With r²SCAN, we obtain for a neutral Ge-on-As antisite in SrRh6GeAs3 in P-6m2 (33-atom cell) an average outward displacement of the defect's nearest neighbors of 0.008 angstrom and a largest host-atom relaxation distance of 0.027 angstrom. Calculations on the (010) surface of SnGe2SeTe2 in Cm (6.3 Å film) with PET-OMat-S (machine-learned potential) yield a surface energy per unit area of 0.35 J/m2. Calculations on the (110) facet of aluminum nitride in P4_2/mnm, tetragonal (slab thickness = 16.8 Å) with AM05 (remark: doubtful: it includes the strain energy of another functional's geometry) yield a surface energy per unit area of 2.68 J/m2. Calculations on a neutral In-on-Ga antisite in ordered In0.5Ga0.5F3 in P-31c, trigonal (relative to the pure elements, supercell of 48 atoms) with optB88-vdW (remark: doubtful: it includes the strain energy of another functional's geometry) yield a formation energy of 0.64 eV. Calculations on a Rh substitutional on Ti in rhombohedral BTO in R3m, rhombohedral (1/7 substitution) with r²SCAN yield a total magnetization of the cell of 1 μB and a largest local magnetic moment (spin contribution) of 0.543 μB. With DD-r2SCANH, we obtain for a Br substitutional on S (site 1 of 5) in Cu2Ba3Cs2Sb2S10 in P-1, triclinic (1/20 substitution) a calculated largest Eg near the Fermi energy of 1.755 eV, a calculated energy gap between occupied and unoccupied states of 1.755 eV, a total magnetization of the cell of 1 μB and a largest local magnetic moment (spin contribution) of 0.456 μB. Calculations on ordered Zr0.25Ti0.75Te2 in R-3m, rhombohedral with rVV10 yield a mean atomic volume of 29.7 Å³ per atom. Calculations on a neutral N vacancy (site 2 of 5) in ZrTi3NbN5 in R3m (40-atom cell, from the pure elements) with r2SCAN+D3(BJ)-ATM (remark: doubtful: it includes the strain energy of another functional's geometry) yield a formation energy of 3.15 eV. With r2SCAN+D3(BJ), we obtain for a sheet of Y2CI2 in R-3m (2 layers) an E_vac − E_CBM of 4.51 eV. Calculations on the (10-11) facet of Sn2Mg2Ca2Ba in R-3m, rhombohedral (slab thickness = 4.3 Å) with HISS yield a density of states N(E) averaged over approximately EF ± 0.2 eV of 0.427 states/eV per atom. Calculations on the (100) surface of GdOCl in P4/nmm (7.8 Å film) with r²SCAN yield a largest local magnetic moment (spin contribution) of 6.923 μB. With HSE06+D3(BJ), we obtain for a Sb substitutional on Se (next to 1 Hf and 2 Ta) in TaHf2TiSe8 in C2/m, monoclinic (1/24 substitution) a density of states N(E) averaged over approximately EF ± 0.4 eV of 0.254 states/eV per atom. With mBEEF, we obtain for the (100) surface of BaMg5Ga2 in Immm (11.2 Å film) a calculated electronic band gap of 0.00 eV. With r²SCAN, we obtain for the (110) facet of InRu4Hf5 in P4/mmm, tetragonal (slab thickness = 9.0 Å) a mean distance to the closest neighbouring atom of 2.741 angstrom, a geometric slab thickness excluding atomic radii of 7.053 angstrom and a shortest interatomic contact of 2.594 angstrom. With DD-r2SCANH, we obtain for VH4O2ICl in Cm, monoclinic (remark: not the ground state) a calculated electronic band gap of 4.92 eV. Calculations on a neutral S-on-Se antisite in Y2SSeH2 in P-3m1, trigonal (supercell of 54 atoms) with DD-PBE0 yield a calculated largest Eg near the Fermi energy of 2.780 eV and a calculated energy gap between occupied and unoccupied states of 2.780 eV.